Calculated properties

formula  case  functional  remark  electronic reaction energy [eV]  reaction free energy with each gas at 1 bar (200 °C) [eV]  reaction free energy with each gas at 1 bar (300 °C) [eV]  reaction free energy with each gas at 1 bar (400 °C) [eV]
reaction MoBr4(g) + N2H4(g) → Mo(s) + N2(g) + 4 HBr(g)  -  rev-vdW-DF2  this method missed its lab check, putting depositions too far uphill  0.61  -1.71  -2.08  -2.46
reaction Ru(tmm)(CO)3(g) + 7 N2O(g) → Ru(s) + 3 CO2(g) + 4 CO(g) + 3 H2(g) + 7 N2(g)  tmm: trimethylenemethane  optB88-vdW//rev-vdW-DF2  this method missed its lab check, putting depositions too far uphill  -13.03  -20.14  -21.41  -22.68
the reaction AlCl3(g) → 1/2 [AlCl3]2(g)  -  r2SCAN+rVV10//rev-vdW-DF2  this method missed its lab check, putting depositions too far uphill  -0.72  -0.30  -0.23  -0.15
the reaction Mo((CH3)3CN)2(N(CH3)2)2(g) + 2 SiH3CH3(g) → MoSi2(s) + 2 CH3C(CH2)CH3(g) + 2 CH3NCH2(g) + 2 HCN(g) + 7 H2(g)  -  r2SCAN+rVV10//rev-vdW-DF2  this method missed its lab check, putting depositions too far uphill  7.20  -0.44  -1.77  -3.11
reaction CoCp(CO)2(g) + 2 SiH4(g) → CoSi2(s) + 5/2 C2H2(g) + 2 CO(g) + 4 H2(g)  -  rev-vdW-DF2  this method missed its lab check, putting depositions too far uphill  5.22  1.23  0.49  -0.26
net reaction W(C6H6)2(g) + 2SiCl4(g) + 4H2(g) = WSi2(s) + 2C6H6(g) + 8HCl(g)  -  r2SCAN+rVV10//rev-vdW-DF2  this method missed its lab check, putting depositions too far uphill  2.69  0.40  -0.08  -0.56
reaction Rh(acac)3(g) + 1/2 (CH3)3CNH2(g) → Rh(s) + 3 Hacac(g) + 1/2 CH3CCH(g) + 1/2 HCN(g)  Hacac: acetylacetone (enol), acac: acetylacetonate  optB88-vdW//rev-vdW-DF2  this method missed its lab check, putting depositions too far uphill  2.18  -0.29  -0.74  -1.19
reaction Ir(EtCp)(chd)(g) + 13 NH3(g) → Ir(s) + 13 HCN(g) + 43/2 H2(g)  chd: 1,3-cyclohexadiene  RPBE//rev-vdW-DF2  this method missed its lab check, putting depositions too far uphill  25.74  7.50  4.74  1.92
reaction Ti(N(CH3)2)3Cp(g) + 3 SiH3Cl(g) → TiSi2(s) + SiHCl3(g) + 3 CH3NCH2(g) + 5/2 C2H4(g) + 3 H2(g)  -  RPBE//rev-vdW-DF2  this method missed its lab check, putting depositions too far uphill  2.53  -1.50  -2.28  -3.05
reaction 3 Ir(CH2CHCH2)(CO)3(g) + 5 SiH4(g) → Ir3Si5(s) + 3 CH3CHCH2(g) + 9 CO(g) + 17/2 H2(g)  -  optB88-vdW//rev-vdW-DF2  this method missed its lab check, putting depositions too far uphill  -1.24  -9.29  -10.85  -12.42
reaction 1/2 [NiCl2]2(g) + 3 SiH3CH3(g) → NiSi2(s) + SiCl2(g) + 3 H2(g) + 3 CH4(g)  -  r2SCAN+rVV10//rev-vdW-DF2  this method missed its lab check, putting depositions too far uphill  -2.64  -4.25  -4.58  -4.91
the reaction NbF5(g) + 2 SiCl4(g) + 13/2 H2(g) → NbSi2(s) + 8 HCl(g) + 5 HF(g)  -  r2SCAN+rVV10//rev-vdW-DF2  this method missed its lab check, putting depositions too far uphill  9.59  7.28  6.73  6.19
reaction ScCp2Cl(g) + 4 Al(CH3)3(g) → Al3Sc(s) + AlCl(g) + 22/5 CpH(g) + 49/5 H2(g)  -  r2SCAN+rVV10//rev-vdW-DF2  this method missed its lab check, putting depositions too far uphill  10.99  4.82  3.87  2.91
reaction Ta(CH3)3Cl2(g) + H2(g) → Ta(s) + 3 CH3(g) + 2 HCl(g)  -  r2SCAN+rVV10//rev-vdW-DF2  this method missed its lab check, putting depositions too far uphill  6.26  3.97  3.55  3.13
the reaction 5/2 TiSi(s) + SiHCl3(g) → 7/4 TiSi2(s) + 3/4 TiCl4(g) + 1/2 H2(g)  -  optB88-vdW//rev-vdW-DF2  this method missed its lab check, putting depositions too far uphill  -0.29  -0.48  -0.52  -0.55
the reaction RuCp2(g) + Al(CH3)3(g) + 1.265 H2(g) → RuAl(s) + 37/17 CpH(g) + 36/17 CH4(g)  -  RPBE//rev-vdW-DF2  this method missed its lab check, putting depositions too far uphill  -2.22  -2.60  -2.72  -2.82
reaction 1/2 [CoCl2]2(g) + 5/3 SiH3CH3(g) → CoSi(s) + 2/3 SiCl3CH3(g) + 5/2 H2(g) + CH3(g)  -  rev-vdW-DF2  this method missed its lab check, putting depositions too far uphill  -1.65  -2.67  -2.84  -3.03
reaction Ru(Me-amd)2(CO)2(g) + SiH4(g) → RuSi(s) + 2 CH3NCCH2(g) + 2 HCN(g) + 2 CO(g) + 5 H2(g)  Me-amd: N,N'-dimethylacetamidinate  r2SCAN+rVV10//rev-vdW-DF2  this method missed its lab check, putting depositions too far uphill  8.27  1.11  -0.14  -1.40
reaction 11 Al3Ti(s) + Ti(C6H6)2(g) → 12 TiC(s) + 33 Al(s) + 6 H2(g)  -  RPBE//rev-vdW-DF2  this method missed its lab check, putting depositions too far uphill  -1.07  -5.93  -6.61  -7.30
reaction Ni(CH2CHCH2)Cp(g) + 1/2 Si2H6(g) → NiSi(s) + 8/5 CpH(g) + 17/10 H2(g)  -  optB88-vdW//rev-vdW-DF2  this method missed its lab check, putting depositions too far uphill  -1.34  -2.41  -2.61  -2.81
reaction 31 Mo(s) + Mo((CH3)3CN)2(N(CH3)2)2(g) → 12 Mo2C(s) + 4 Mo2N(s) + 15 H2(g)  -  r2SCAN+rVV10//rev-vdW-DF2  this method missed its lab check, putting depositions too far uphill  -3.87  -15.22  -16.82  -18.49
the reaction 3/4 WSi2(s) + WF6(g) → 7/4 W(s) + 3/2 SiF4(g)  -  optB88-vdW//rev-vdW-DF2  this method missed its lab check, putting depositions too far uphill  -4.10  -4.43  -4.50  -4.57